DFT results

* Li2Fe2OSe3 (Pc): DFT (r2SCAN) heat of formation -1.02 eV atom⁻¹
* CaPtSi3 (I4mm): DFT-PBE net spin moment 0.00 μB/atom
* RbCs4Cl5 (Cmcm, no. 63): DFT-PBE mass per unit volume 2.51 g/cm³, signed distance to the hull of all other phases (positive above) 40 meV/atom, E_coh 3.04 eV atom⁻¹
* T′-La2CuO4 (I4/mmm): DFT (r2SCAN) mass per unit volume 6.69 g/cm³, E_coh 6.18 eV atom⁻¹; vs measured: La2CuO4 (Cmce): density 7.03 g/cm³ (single crystal, annealed in N2)
* Fe3Ni3O8 (Imm2, no. 44): DFT (r2SCAN) net spin moment 0.43 μB/atom
* SnCdSr (P-62m, no. 189): DFT-PBE net spin moment 0.00 μB/atom
* PdFe3B2 (Fmm2, no. 42): DFT (r2SCAN) maximum atomic magnetic moment μ_max 2.69 μ_B, magnetization 1.47 T, absolute spin polarisation at the Fermi level 49 %, FM stabilisation energy against the most favourable competing order 96 meV per magnetic atom
* Nb9Se (C2/m, no. 12): r2SCAN+rVV10 mass per unit volume 8.52 g/cm³, signed distance to the hull of all other phases (positive above) 58 meV/atom, E_coh 6.50 eV atom⁻¹, density of states at the Fermi level 1.00 per eV per atom
* Eu3SnI8 (Pm): r2SCAN+rVV10 calculated bandgap 0.31 eV
* KCu4S4 (Imm2): DFT (r2SCAN) heat of formation -0.45 eV atom⁻¹
* BeBaH4 (P4_2/nmc, no. 137): DFT (r2SCAN) heat of formation -0.52 eV atom⁻¹
* Ru2AmP2 (I4/mmm, no. 139): DFT (r2SCAN) K0 96 GPa
* MnSrO2 (P6_3mc, no. 186): r2SCAN+U mass per unit volume 4.62 g/cm³
* Hf2NaN3 (Cmc2_1, no. 36): DFT (r2SCAN) mean atomic volume 15.8 Å3/atom
* Mg2Ni3O8 (C2/m): r2SCAN+U mean atomic volume 9.6 Å3/atom
* HfGa4 (P4/nmm): DFT-PBE mean atomic volume 17.8 Å3/atom